| Crystal | Space group | Case | Theory | Remark | Result |
|---|---|---|---|---|---|
| ordered Ta0.5Nb0.5As | Imm2 | neutral missing Nb atom, under -2.4% of biaxial strain in the (001) plane ({001} on the underlying tetragonal axes), 36-atom cell, from the pure elements | optB86b-vdW | doubtful: it includes the strain energy of another functional's geometry | E_form 3.2 eV |
| ordered V2Al2.5Ga0.5 | P-1 | - | r2SCAN | - | mean Ga–neighbor distance (12 nearest neighbors) 2.738 Å |
| La2YSbP | Pmc21 | - | r2SCAN | - | mean atomic volume 29 Å³ per atom |
| Ta2RuCoNi4 | Cmmm | - | PBEsol | - | electronic density of states near the Fermi level (within about 0.4 eV) 0.656 states/eV per atom; G_Hill 126.4 GPa; Hill-averaged Young's modulus 326.3 GPa; highest Γ-point phonon frequency of the simulation cell 276.1 cm^-1; mixing energy relative to Ta2RuCo5 and Ta2RuNi5 in the Cmmm structure -12.58 meV/atom; ν_VRH 0.290 |
| Y5Ge3 | P6_3/mcm | Cr substitutional on Ge, 1 in 12 | HSE06 | doubtful | net spin magnetic moment per cell 5.233 μ_B |
| velikite (Cu2HgSnS4) | - | Cd substitutional on Cu, 12.5% Cd | r2SCAN | - | unit-cell parameter a 5.661 Å; lattice parameter c 11.00 Å; mean dopant–neighbour distance over the 4 closest atoms 2.541 Å; change in cell volume per atom 3.247 % |
| MgVI4 | R-3m | Sr substitutional on Mg, 1 in 4 | r2SCAN+D3(BJ) | - | substitution energy E_sub -1.6 eV |
| Hf2ZrAgN | P4/mmm | - | r2SCAN | - | unit-cell parameter a 4.404 Å; lattice parameter c 4.465 Å |
| RbICl6 | R-3m | - | LDA | - | hole effective mass (harmonic mean over directions) 0.319 m₀ |
| TaWV2S8 | Pmm2 | Sb substitutional on vanadium (site 1 of 2), 1 in 4 | TM | - | electronic density of states near the Fermi level (within about 0.4 eV) 0.428 states/eV per atom; spin polarization around the Fermi energy -12.62 %; maximum spin magnetic moment on a single atom 1.033 μ_B |
| AgCuHgSiS4 | I-4 | (100) surface, 8.3 Å film | HSEsol | - | computed band gap 0.5 eV |
| ordered Si0.5Ge0.25Sn0.25 | P3m1 | neutral antisite Sn on the Ge sublattice (next to 1 Si and 3 Sn), 36-atom cell, from the pure elements | OFR2 | doubtful: it includes the strain energy of another functional's geometry | E_form 0.5 eV |
| Ba4B2N4O | Cmce | Ga substituting for B, 1 in 8 | SevenNet-0 (machine-learned potential) | doubtful: the cell isn't fully relaxed | substitution energy E_sub 3.3 eV |
| Ca6LaTe8 | I4/mmm | neutral Te interstitial, 30-atom cell, from the pure elements | PET-OMAD-S (machine-learned potential) | - | E_form 0.7 eV |
| Fe5Pt | R-3m | (11-20) surface, 3.9 Å film | r2SCAN | not the ground state | magnetic moment 2.7 μB/atom |
| BaSrMgS2Br2 | Cmcm | - | HSE06 | - | mixing energy relative to Ba2MgS2Br2 and Sr2MgS2Br2 in the I4/mmm structure 3.717 meV/atom |
| Al2B3P4As | R3m | (11-20) surface, 5.2 Å film | PBEsol | doubtful: the cells may differ in a second way, such as a distortion that only some of them made, so their differences needn't come from the stated change | computed band gap 0.0 eV |
| Sr2CaI6 | - | Se substituting for I (next to 2 Ca and 1 Sr) in a sheet, 1 in 18 | PBEsol | - | CBM depth below vacuum 5.3 eV |
| IrPd2Te6 | P-31m | - | MACE-MPA-0 (machine-learned potential) | - | mean atomic volume 26 Å³ per atom |
| MoZnInF6 (11-20) surface | P312 | 5.5 Å film | LDA | - | magnetic moment 0.3 μB/atom |
| ZrRu2Sn | P4/mmm | neutral antisite Ru on the Sn sublattice, 32-atom cell | HSE06 | - | computed energy separation between the highest filled and lowest empty states 0.000 eV |
| K3TeH | Pm-3m | Bi substituting for Te, 1 in 8 | TASK | doubtful: differences from other cells or methods may come from unequal k-meshes, smearings or other settings | maximum spin magnetic moment on a single atom 0.353 μ_B |
| Hf2GaC | R3m | Sn substitutional on Ga, 1 in 7 | PBEsol | doubtful | substitution energy E_sub -0.3 eV |
| KRhTe2 | P-3m1 | (10-10) surface, 17.7 Å film | HSE06 | doubtful: it includes the strain energy of another functional's geometry | surface energy per unit area 0.4 J m-2 |